Simulation summary

formula  space group  theory  remark  result
orthorhombic KAuSe (potassium gold selenide)  Pmma, No. 51  r2SCAN+rVV10  -  enthalpy of formation -0.77 eV/atom
LiHoIn2  Cmcm  r2SCAN  4f levels left out  computed VBM–CBM gap 0.00 eV
rhombohedral Li-Ni-Zn-Al compound Li$_3$Ni$_4$Zn$_2$Al  R3m, No. 160  the learned potential PET-OMATPES, at its own relaxed structure and not DFT's  -  MLIP-relaxed volume 11.65 Å³ per atom; formation energy after relaxation with a machine-learned potential only -0.236 eV/atom; ΔE$_{hull}$ from MLFF-only structural relaxation 37 meV atom⁻¹
tetragonal Cd$_2$LiSbTe  P$\bar{4}$m2, No. 115  r2SCAN  -  density 5.53 g/cm^3; E$_{coh}$ per atom 2.14 eV/atom